Computed values

Crystal & Case & Method & Result \\
\hline
bare MgO(100) & C atom (bonded to N and 3 C; one of 2 alike) of intact adsorbed W(NtBu)2(NMe2)2, coverage 0.57 per nm² & r²SCAN+rVV10 & internuclear distance of the carbon-nitrogen bond 1.44 Å; length of the C–C bond 1.54 Å; perpendicular height above the outermost heavy atom of the adsorbate-free substrate 5.6 Å \\
β-Si3N4(0001) with 6.0 NH2 and 6.0 NH per nm² & C atom (in a molecule with no bond to the surface; bonded to N and 3 C) of intact adsorbed Ta(NtBu)(NEt2)3, coverage 0.67 per nm² & r²SCAN+rVV10 & internuclear distance of the carbon-nitrogen bond 1.44 Å; C-C bond length (min) 1.53 Å; longest C–C bond length 1.54 Å; perpendicular height above the outermost heavy atom of the adsorbate-free substrate 3.7 Å \\